Calculated properties

[HSE06] Rh2Pt4In5Sn3 in Pm: theoretical band gap = 0.00 eV
[r2SCAN+D3(BJ)] stibnite antimony trisulfide in #62, selenium substitutional on sulfur (2-fold site), 1 of 24 replaced: substitution energy E_sub = 0.19 eV
[PBEsol] half-Heusler GaLiSi: heat of formation = -0.16 eV/atom
[SevenNet-0 (machine-learned potential)] CaMgN3Ta in #11, neutral hydrogen interstitial, vs. pure elements, 24 atoms/cell: defect formation energy = 0.43 eV
[HSEsol] Ga3Ge2NiSc3(10-10) surface in #189, 22.9-Å-thick slab: DOS within ~0.2 eV of EF = 0.326 states/eV per atom
[r2SCAN] NbO10Ta3 in #1, neutral oxygen vacancy (site 8 of 10), supercell of 28 atoms: theoretical maximum bandgap in the neighbourhood of the Fermi energy = 2.225 eV, theoretical occupied-unoccupied gap = 0.722 eV
[LDA] ZrIr4Sn6 in I-42m, (001) surface, 4.8 Å film: DOS within ~0.2 eV of EF = 0.613 states/eV per atom
[MS0] AgRhTe4 in #10, neutral tellurium vacancy (3-fold site), supercell of 24 atoms: DOS within ~0.4 eV of EF = 0.388 states/eV per atom